Calculated properties

crystal & system & theory & remark & result \\
\hline
amorphous InZnO_x (In/Zn = 5/1) & O atom (neighbours In at 2.08 Å (which has 4 O), In at 2.10 Å (5 O), In at 2.17 Å (6 O); 2.49 Å from the defect) at interstitial H (charge -1; as H on metal; nearest metals In at 1.8 Å, In at 1.9 Å, In at 2.1 Å, Zn at 3.1 Å and In at 3.4 Å) & LAK on r2SCAN geometries & such values missed their lab check; a learned potential made the glass; the structure isn't a minimum in HSE06; usually not the lowest form at this charge & quadrupole coupling C_Q of ¹⁷O 5.04 MHz; field-gradient asymmetry η 0.35 \\
amorphous In-Ga oxide (In:Ga = 1:5) & O atom (bonded to 4 Ga; 3.94 Å from the defect) at an O vacancy holding two H (charge +2; as one H on metal and a hydroxyl; the missing O was bonded to 3 Ga; nearest metals Ga at 1.8 Å, Ga at 2.1 Å, Ga at 2.1 Å, Ga at 3.1 Å and Ga at 3.6 Å) & HSE06 on r2SCAN geometries & such values missed their lab check; a learned potential made the glass & quadrupole coupling C_Q of ¹⁷O -3.23 MHz \\